Computed values

| Formula | Symmetry | Case | Method | Remark | Result |
|---|---|---|---|---|---|
| BiRb<sub>3</sub>F<sub>6</sub> | R3 | - | GAM | - | computed widest DOS gap near the Fermi level E<sub>F</sub> 4.801 eV; computed HOMO-LUMO gap 4.801 eV |
| Sr3InCrO6 | R-3c | - | r²SCAN+rVV10 | not the ground state | computed widest DOS gap near the Fermi level E<sub>F</sub> 2.045 eV; computed HOMO-LUMO gap 2.045 eV |
| epsilon-vanadium oxyphosphate | Cc | point defect Ge<sub>P</sub>, 1 in 4 | B3LYP | - | computed widest DOS gap near the Fermi level E<sub>F</sub> 2.275 eV; computed HOMO-LUMO gap 1.263 eV; net spin magnetization integrated over the cell 1 Bohr magnetons; largest single-site spin moment (m<sub>max</sub>) 0.363 Bohr magnetons |
| Zn<sub>3</sub>Mg<sub>3</sub>Se<sub>4</sub>Te<sub>2</sub> | P3m1 | - | DFT-PBEsol | - | computed widest DOS gap near the Fermi level E<sub>F</sub> 0.961 eV; computed HOMO-LUMO gap 0.961 eV |
| PbBi<sub>2</sub>CdO<sub>6</sub> | R3 | point defect S<sub>O</sub> (site 1 of 2), 1 in 24 | DFT-r2SCAN | - | computed widest DOS gap near the Fermi level E<sub>F</sub> 1.846 eV; computed HOMO-LUMO gap 1.846 eV |
| K3NbO8 | I-42m | - | DFT-HSE06 | - | computed widest DOS gap near the Fermi level E<sub>F</sub> 4.627 eV; computed HOMO-LUMO gap 4.627 eV |
| Ti2SnPtS8 | P3m1 | - | r²SCAN0 | - | computed widest DOS gap near the Fermi level E<sub>F</sub> 1.788 eV; computed HOMO-LUMO gap 1.788 eV |
| Ge<sub>2</sub>S<sub>3</sub>Se | Cm | - | DFT (LDA) | - | computed widest DOS gap near the Fermi level E<sub>F</sub> 1.212 eV; computed HOMO-LUMO gap 1.212 eV |
| Cd<sub>2</sub>STe | Cm | point defect V<sub>Cd</sub><sup>×</sup> (site 2 of 4), 32-atom cell | DD-RSH-CAM | doubtful: the moment doesn't fit the electron count, so bands are partly filled on this k-mesh | computed widest DOS gap near the Fermi level E<sub>F</sub> 0.831 eV; computed HOMO-LUMO gap 0.000 eV; net spin magnetization integrated over the cell 1 Bohr magnetons; largest single-site spin moment (m<sub>max</sub>) 0.191 Bohr magnetons |
| CsLiHgTe2 | I-4m2 | - | DFT-r2SCAN | - | computed widest DOS gap near the Fermi level E<sub>F</sub> 1.131 eV; computed HOMO-LUMO gap 1.131 eV |
| SnPb<sub>2</sub>Br<sub>6</sub> | R-3m | point defect Ge<sub>Sn</sub>, 1 in 4 | SOGGA | - | computed widest DOS gap near the Fermi level E<sub>F</sub> 2.011 eV; computed HOMO-LUMO gap 2.011 eV |
| ZnHg<sub>4</sub>Se<sub>5</sub> | I-4m2 | point defect Cd<sub>Zn</sub>, 1 in 5 | HISS | - | computed widest DOS gap near the Fermi level E<sub>F</sub> 0.514 eV; computed HOMO-LUMO gap 0.514 eV |